Simulation summary

At the r²SCAN level, hexagonal RhAuO2 [P6_3/mmc] shows a computed direct band gap of 1.48 eV and a computed band gap including spin-orbit coupling of 0.66 eV.

At the r²SCAN+rVV10 shifted to the HSE06 gap level, monoclinic AcNd2Rb3Se6 [C2/m] shows an index of refraction at 589 nm for light polarized perpendicular to the ab-plane of 2.27, an index of refraction for b-polarized light (589 nm) of 2.42 and a refractive index n along [100] at λ = 589 nm of 2.42.

At the r²SCAN level, tetragonal Pd4MgCa2Sb3 [P-4m2] shows a hyperbolic spectral bandwidth Δ(ħω) of 0.00 eV and an interband ε2 averaged over 800–2500 nm of 28.

According to r²SCAN, monoclinic FeMo2Ti8 [C2/m] has a site-projected magnetic moment of Mo of -0.25 Bohr magnetons and a site-projected magnetic moment of Fe of -1.26 Bohr magnetons.

According to r²SCAN+rVV10, monoclinic Tb2Na3SbTe6 [C2/m] (remark: 4f levels left out) has a computed direct band gap of 2.08 eV, a computed band gap including spin-orbit coupling of 1.86 eV and a computed min. direct gap (incl. SOC) of 1.92 eV.

According to r²SCAN+rVV10 shifted to the HSE06 gap, triclinic C10H9ClN4OS [P-1] has a n(589 nm, E nearly ⊥ ac) of 1.78, an index of refraction at 589 nm for light polarized 24° from the c-axis of 1.85 and a refractive index at 589 nm in a direction 28° from the a axis of 2.16.

At the r²SCAN shifted to the HSE06 gap + SOC level, monoclinic AlBiCl6 [P2_1/c] shows a refractive index in the long-wavelength limit of 1.87, an ε∞ of 3.51, a n at 589 nm of 1.93, an optical anisotropy Δn in the long-wavelength limit of 0.053, an optical birefringence at 589 nm of 0.066 and an Abbe no. of 20.

At the r²SCAN level, Co2NiPt9 [P4/mmm] shows a free-carrier plasma frequency of 5.67 eV, a √⟨v_F²⟩ of 4.22 ×10⁵ m/s, a figure of merit ρ0λ of 7.60 ×10⁻¹⁶ Ω m², a lowest plasma frequency ωp of 5.40 eV, a largest principal value of ωp of 5.79 eV and a ρλ along the most favorable axis of 7.17 ×10⁻¹⁶ Ω m².